Calculated properties

H<sub>2</sub>O* → OH* + H* on Ru(0001) precovered with 11.8 O/nm² (simulation cell of 1.02 nm² in the surface plane) was studied in rev-vdW-DF2 (remark: this method missed its lab check on clean surfaces' barriers), where its reverse activation barrier from the separately adsorbed products equals 0.52 eV, its energy of the transition state relative to the gas-phase reactant equals 0.40 eV and its energy of the transition state less that on the clean surface, both relative to the gas equals 0.21 eV.

Within r2SCAN+rVV10//rev-vdW-DF2, the elementary step OH* + * → H* + O* on Mo(110) with 10.7 O/nm² pre-adsorbed (simulation cell of 1.12 nm² in the surface plane) (remark: the same calculation in rev-vdW-DF2 missed its lab check on clean surfaces' barriers; the layer rearranges into a lower form than its reference; the layer has a lower arrangement that the search missed) is found to have a reverse activation barrier from the separately adsorbed products of 1.83 eV.

the cleavage of NH* to H* + N* on Rh(111) with a preadsorbed F adlayer of areal density 13.9 nm⁻² (simulation cell of 1.01 nm² in the surface plane) was studied in rev-vdW-DF2 (remark: this method missed its lab check on clean surfaces' barriers; an adsorbed atom has sunk below the surface), where its reverse activation barrier from the separately adsorbed products equals 0.77 eV.

Within RPBE//rev-vdW-DF2, the reaction Al(acac)* → Al* + acac* on Al-terminated θ-CuAl2(001) precovered with 10.9 O per nm² (1.46 nm² cell, acac: acetylacetonate) (remark: the surface itself rearranges; the layer has a lower arrangement that the search missed; the saddle has no imaginary mode on a rigid slab; counts from the reactant's rearranged layer; the top may be too high, as its layer is in a higher form than the reactant's; may include a further rebuilding of the surface; the barrier may be too low, as DFT didn't follow the whole path) is found to have a reverse activation barrier from the separately adsorbed products of 2.90 eV.